Simulation summary

## near-interface Si dangling bond with two Si and one Ge back-bonds in the HfO2/SiO2/Si-strained Si0.75Ge0.25(001) stack, 0.4 Å into the Si0.75Ge0.25 from interface 1, the upper (001) face of Si0.75Ge0.25 against SiO2, total charge +1, reaction: Si-H + H on an anion → bare Si + H2
r2SCAN results
remark: one path at one site in one model; the reactants have a lower arrangement; the same calculation in HSE06 missed its lab check
initial state (IS) energy with the zero set at the noninteracting neutral dangling bond, gas-phase H2 and Si0.75Ge0.25 valence-band-edge hole: 0.12 eV

## SiO2/Si0.75Ge0.25(001) interface with the Si0.75Ge0.25 strained to Si, Si dangling bond (backed by two Si and one Ge, a centre of the Pb family) near the interface, 0.9 Å into the Si0.75Ge0.25 from interface 1, total charge +1, reaction: Si-H + H on an anion → bare Si + H2
HISS results
remark: one path at one site in one model; an end point may not be fully relaxed; the reactants have a lower arrangement; the same calculation in HSE06 missed its lab check
initial state (IS) energy with the zero set at the noninteracting neutral dangling bond, gas-phase H2 and Si0.75Ge0.25 valence-band-edge hole: -0.48 eV